[HSE06+D3(BJ)] Y2GeCl2 [R-3m], Vac_Cl⁰ defect, periodic cell with 35 atoms: calculated widest gap near the Fermi level = 0.529 eV, calculated gap between filled and empty levels = 0.000 eV
[DFT-HSE06] SnHfGe2O8 [Pm]: calculated widest gap near the Fermi level = 3.430 eV, calculated gap between filled and empty levels = 3.430 eV